Simulation summary

crystal; method; remark; result
elementary step AlH(CH₃)₂* + RhCl(CO)₂* → AlH(CH₃)₂Cl* + Rh(CO)₂* on Al/Rh-terminated RhAl(110); harmonic transition-state theory on optB88-vdW//rev-vdW-DF2; "the same calculation in rev-vdW-DF2 missed its lab check on barriers; a bond is so stretched that an adsorbate may be little more than its pieces; the barrier may be far too high, as the path may not begin at the reactant's lowest pose"; "lg(kf/s⁻¹) at 200 °C, site-normalised, unit coverages 10.0; lg(kf/s⁻¹) at 300 °C, site-normalised, unit coverages 10.6; lg(kf/s⁻¹) at 400 °C, site-normalised, unit coverages 11.0; log₁₀(k_−1/s⁻¹), reverse step, per site with θ = 1 for each reacting adsorbate, T = 300 °C 4.8"
gas-phase reaction [B(OMe)3]2 → 2 B(OMe)3; ωB97M-V//PBE0-D3(BJ); "not checked against measurements; the dimer is a loose pair"; "ΔH_298K of dissociation 25.1 kJ mol⁻¹; ΔrG (298 K, 1 bar) -25 kJ mol⁻¹; ΔrG (500 K, 1 bar) -62 kJ mol⁻¹; ΔrG (700 K, 1 bar) -99 kJ mol⁻¹"